First-principles data

With r²SCAN+rVV10, we obtain for polar orthorhombic (Pca21) HfO2 with Er on 6.25% of the cation sites and compensating vacancies on 1.56% of the O sites (clamped to the polar phase's (111) plane at 0% biaxial strain, in its own lowest orientation, one quasi-random Hf30Er2O63 cell) a mean Bader charge on Er atoms of 2.20 e, a mean Bader charge on Hf atoms of 2.73 e and a mean Bader charge on O atoms of -1.37 e.
With r²SCAN+rVV10, we obtain for vacancy-compensated Er-doped ZrO₂ in the antipolar Pbca structure, 6.25% Er on cation sites, 1.56% V_O on O sites (ε_xx = ε_yy = +2% referred to the polar phase's (111) plane, this phase's own lowest-energy orientation, one SQS realization, Zr₃₀Er₂O₆₃) a mean Bader charge on Er atoms of 2.21 e, a mean Bader charge on Zr atoms of 2.69 e and a mean Bader charge on O atoms of -1.35 e.